Computed values

crystal & system & theory & shortest silicon-rhodium distance [Å] & net atomic charge of the Si solute from Bader analysis [e] & additional expansion perpendicular to the boundary plane vs. the clean boundary [Å] \\
\hline
silicon at a Σ5 (001) twist grain boundary in face-centered cubic rhodium & substituting for Rh, 1.38 solute atoms per nm² & r2SCAN & 2.32 & 0.94 & -0.03 \\